Calculated properties

* Sc₂AlSn₂ (Immm, #71): r2SCAN nearest neighbours (Al–Sn) 2.76 Å, nearest neighbours (Sc–Sn) 3.01 Å